Computed values

When BiSbS3 (Pnma) is calculated with r2SCAN+rVV10, the volume is 25 Å³/atom.
We ran r2SCAN on Li29Mg2O(CN2)15(NH2) (Cm) and found that its volume is 12 Å³/atom.
We ran r2SCAN+rVV10 on CsSc20S22 (Pmm2) and found that its volume is 19 Å³/atom.
We ran r2SCAN+rVV10 on La12PtBi6Se5 (C2/m) and found that its volume is 32 Å³/atom.
We ran r2SCAN on Ti15Ga5Sn4 (Cmcm) (remark: the magnetic order is undecided) and found that its largest atomic moment is 0.58 μB, its magnetisation is 0.00 T, its size of the spin polarisation at Fermi level is 0.00 % and its lead of parallel spins over the best other order is -4 meV per magnetic atom.
When Mg24Zn4PdV3O32 (I4/mmm) is calculated with r2SCAN+U, the volume is 10 Å³/atom.
When Cd4Te3Se (Pmm2) is calculated with HSE06 with spin-orbit coupling where it matters, averaged at 300 K, over all directions, the mean hole mass in HSE06 is 0.48 mₑ.
We ran r2SCAN on Ta5WCrC5 (Cmmm) and found that its shear modulus is 194 GPa and its Young's modulus is 478 GPa.